the sodium–molybdenum neutral-atom pair in isolation (lowest-lying electronic state obtained) was studied in scalar-relativistic r2SCAN, where its HOMO energy at 0.5 Å equals -4.50 eV, its HOMO energy at 0.6 Å equals -4.09 eV, its HOMO energy at 0.7 Å equals -3.86 eV, its HOMO energy at 0.8 Å equals -3.61 eV, its HOMO energy at 0.9 Å equals -3.22 eV and its HOMO energy at 1 Å equals -3.50 eV.
A Zn atom (bonded to 4 O; 3.55 Å from the defect) at an O vacancy holding one H (charge -1; as H on metal; the missing O was bonded to 1 In and 2 Zn; nearest metals Zn at 1.9 Å, Zn at 2.2 Å, In at 2.4 Å, In at 2.8 Å and Zn at 3.1 Å) in non-crystalline In–Ga–Zn oxide with [In]:[Ga]:[Zn] = 2:1:3 was studied in r²SCAN (remark: such values missed their lab check; a learned potential made the glass; it may ionize in a larger cell; metals trap two of the electrons, and in HSE06 such forms are almost never as stable as charge +1), where its ⁶⁷Zn quadrupole coupling C_Q (eQV_zz/h) equals 22.9 MHz and its quadrupolar asymmetry equals 0.60.
Within r²SCAN, a Ga atom (neighbours O at 1.82, 1.85 and 1.87 Å; H at 1.60 Å; nearest metal Zn at 2.88 Å; 1.6 Å from the defect) at an O vacancy holding two H (charge +2; as one H on metal and a hydroxyl; the missing O was bonded to 1 In and 2 Ga; nearest metals Ga at 1.7 Å, In at 2.2 Å, Ga at 2.5 Å, Zn at 3.0 Å and Ga at 3.5 Å) in a-InGaZnO4 (low density, 5.53 g/cc) (remark: not checked against measurements; a learned potential made the glass; without the cell's charged background, about 0.2 eV higher per unit of positive charge; with the core hole its sign may differ) is found to have a Ga 1s binding energy shift without final-state effects, relative to the Ga average in the defect-free film of 0.26 eV and a Ga 1s BE shift (initial state only, same atom, defective minus pristine) of 0.40 eV.
Na incorporated on the Mo sublattice in 2H-molybdenum disulfide (space group No. 194) (chemical potentials referenced to the elemental phases) was studied in r2SCAN+rVV10 with HSE06 band edges (remark: not checked against measurements), where its formation energy ΔEf with the Fermi level at the center of the bandgap equals 5.06 eV and its stable charge state q at midgap EF equals -1 e.
Within r2SCAN with semicore states, an O atom (bonded to 3 In and 1 Ga at 1.85 to 2.40 Å) in amorphous In-Ga-Zn oxide (In:Ga:Zn = 5:1:3) (defect-free, quenched sample 1) (remark: such values missed their lab check; a learned potential made the glass) is found to have an oxygen-17 quadrupolar coupling C_Q of 2.56 MHz.
Within HSE06 on r2SCAN geometries, an O atom (bonded to 1 In, 1 Ga and 1 Zn; 2.82 Å from the defect) at interstitial H (charge +1; as a hydroxyl; nearest metals In at 2.6 Å, In at 2.8 Å, In at 2.8 Å, In at 3.0 Å and Ga at 3.1 Å) in non-crystalline In–Ga–Zn oxide with [In]:[Ga]:[Zn] = 2:1:1 (remark: such values missed their lab check; a learned potential made the glass) is found to have an oxygen-17 quadrupolar coupling C_Q of 4.71 MHz.
Within DD-PBE0 on r2SCAN geometries, one extra Al atom in amorphous SiC:H containing 42% H (averaged over the lowest-energy site in each cell) (remark: not checked against measurements; the glass is a bond-switching model) is found to have an E(1+/0) - E_VBM of 2.07 eV.
Within transition-state theory on rev-vdW-DF2//r2SCAN+rVV10, the reaction RuCp2 → C10H9Ru* + H* (by C-H scission, on the surface's metal atoms; RuCp2 = bis(cyclopentadienyl)ruthenium) at a full inhibitor layer of butanethiol (bound by BuSH → C4H9S* + ½ H2; 5.6 per nm²) on bare TiN(100) (1.78 nm² cell, gas at 10 Pa) (remark: not checked against measurements; from a constrained structure, not a true saddle; the final products' energy is unknown; the inhibitors move aside, over an unknown barrier; the reference layer relaxed to a lower form; with estimated vibrations) is found to have a log10(net TOF / s⁻¹) at 150 °C, without competing reactions of -66.4, a log10(net TOF / s⁻¹) at 250 °C, without competing reactions of -53.7 and a log10(net TOF / s⁻¹) at 350 °C, without competing reactions of -45.0.
The reaction Zr(NMe2)4 → Zr(NMe2)3* + NMe2* (Zr(NMe2)4 = tetrakis(dimethylamido)zirconium) on bare Mo(110) (1.12 nm² cell) was studied in RPBE//r2SCAN+rVV10 (remark: r2SCAN+rVV10 missed its lab check on barriers; a higher saddle may lie on the way), where its transition-state energy relative to the separated reactants equals 0.31 eV.
Within rev-vdW-DF2//r2SCAN+rVV10, Zr(NEtMe)4 adsorbed on hydroxylated anatase TiO2(001), with 4.7 terminal OH per nm² (molecular adsorption, coverage 0.39 nm⁻²) (remark: not checked against measurements; the gap nearly closes, so it's sensitive to the cell and method; the real surface's reconstruction is left out; at best metastable, as a reacted form is lower in r2SCAN+rVV10) is found to have an adsorption energy E_ads (negative = exothermic) of -0.78 eV.
Cr incorporated on the Ti sublattice in tetragonal lead titanate was studied in r²SCAN, where its Q_Bader(Cr), q = +2 equals 2.24 e, its Q_Bader(Cr), q = +1 equals 2.16 e, its Q_Bader(Cr), q = 0 equals 2.03 e and its Q_Bader(Cr), q = -1 equals 1.85 e.
N on O's site in amorphous In-Ga oxide (In:Ga = 1:1) (at an O site originally bonded to Ga at 1.84 Å, Ga at 1.85 Å, In at 2.18 Å) was studied in r²SCAN (remark: a learned potential made the glass; not checked against measurements, and a related check on crystals missed; one site in one model), where its E(1+/1-) - E_VBM equals 0.41 eV.
Within HSE06 ΔSCF, an O atom (bonded to 1 Si at 1.61 Å and 1 Hf at 1.93 Å with an angle of 156°; 1.5 Å into the amorphous SiO2 from the SiO2/HfO2 interface nearest the channel's upper face) in a stack of aluminum-doped HfO2/SiO2 on (001) silicon (remark: atoms' shifts narrowly missed their lab check; one small model of the interface) is found to have a ΔBE(O 1s) vs. the interior mean of the a-SiO2 on the channel's top surface of -0.68 eV.
(Zn, Si)-codoped w-AlN with Zn on 8.33% and Si on 8.33% of cation sites ((0001) film, biaxial strain ε = +2%, one quasi-random cation arrangement in an Al40Zn4Si4N48 cell) was studied in PBEsol (remark: the same calculation in r2SCAN+rVV10 missed its lab check), where its electromechanical coupling factor kt² equals 11.4 %.
the wet-etch reaction in which aqueous OH⁻ breaks the Si-Si bond of silicon modeled as a Si(SiH3)2(OH)-SiH3 cluster (1 further explicit water, etchant at 1 mol/L, associative path) was studied in ωB97M-V/SMD//B3LYP-D4 (remark: this method missed its lab check; the change with temperature is unreliable; with so few waters the separated reactants lie too high, so the etchant seems too reactive), where its maximum Gibbs energy rise from the reactants or any minimum to a later transition state at 80 °C equals 57.4 kJ mol⁻¹ and its log10 k (Eyring, per bond, k in s⁻¹, 80 °C, 1 M etchant) equals 4.4.
the gas-phase addition OsO4 + SiH4 → OsO2(SiH3O)(OH) was studied in r2SCAN-D4//ωB97X-D3(BJ) (remark: not checked against measurements), where its molar reaction enthalpy ΔrH at T = 298 K equals -139.2 kJ mol⁻¹.
Na substitutional at the In site of freestanding single-layer InSe was studied in HSE06 (remark: a charge is only barely stable; a further charge may be stable), where its most stable charge state for EF at midgap equals 0.00 e, its most positive thermodynamically stable charge equals 2 e and its minimum stable charge state equals -2 e.
Within harmonic transition-state theory on r2SCAN+rVV10//rev-vdW-DF2, the reaction Ni(CH2CHCH)* → Ni* + CH2CHCH* on Ni(111) (remark: the same calculation in rev-vdW-DF2 missed its lab check on barriers) is found to have a 200 °C forward rate constant, log10(k/s⁻¹) of 9.5, a 300 °C forward rate constant, log10(k/s⁻¹) of 10.0, a 400 °C forward rate constant, log10(k/s⁻¹) of 10.4 and a log10 kb (s⁻¹ per site, unit coverages) at 300 °C of 11.2.
Si(OMe)4 adsorbed on hydroxylated α-Al2O3(0001), with 15.3 bridging OH per nm² (molecular adsorption, coverage 0.73 nm⁻²) was studied in r2SCAN+rVV10, where its shortest hydrogen bond donated by surface O-H groups, H···O distance equals 2.00 Å, its largest Si-O bond length change upon adsorption equals 0.014 Å and its largest C-O bond length change upon adsorption equals 0.011 Å.
the lutetium–platinum neutral-atom pair in isolation (spin treatment: unrestricted, state: lowest found) was studied in scalar-relativistic MP2 (remark: unlike r2SCAN's), where its Nα − Nβ at R = 0.9 Å equals 1.
the aqueous-phase H2O2 oxidation of the Si(OH)3-SiH3 cluster model of Si at its Si-Si bond (stepwise oxidative pathway, 1 M etchant, 4 added explicit waters) was studied in ωB97M-V/C-PCM//B3LYP-D4 (remark: this method missed its lab check; the change with temperature is unreliable), where its log10 k (Eyring, per bond, k in s⁻¹, 80 °C, 1 M etchant) equals -3.4.
Within PBEsol with spin-orbit coupling, NbOI2-structured NbOI2 in the monolayer limit (polar initial guess, then relaxed) (remark: not checked against measurements) is found to have a Γ-point valence band edge referenced to the upper vacuum level of -5.165 eV and an energy of the conduction band bottom at the zone centre with the top-side vacuum level set to zero of -4.550 eV.
Within LAK on r2SCAN+rVV10 geometries, 2H-MoSe2 (P63/mmc) with Re on 12.5% of the Mo sites (2.0×10²¹ cm⁻³) (bulk layered crystal, periodic array of neutral dopants, at the undoped r2SCAN+rVV10 lattice, no spin-orbit coupling) (remark: not checked against measurements) is found to have a M_tot per dopant of 0.93 Bohr magnetons, a local magnetic moment of Re of 0.52 Bohr magnetons and a magnetization on the sites adjacent to Re of -0.01 Bohr magnetons.
the In_W defect 5.1 Å beneath the Si-terminated surface of tetragonal WSi2(112) was studied in r2SCAN+rVV10 on rescaled rev-vdW-DF2 geometries (remark: the same calculation in rev-vdW-DF2 missed its lab check on pure metals), where its substitution energy of In for W (In referenced to gas-phase InH3 minus 3/2 H2, W to solid W) equals 2.34 eV.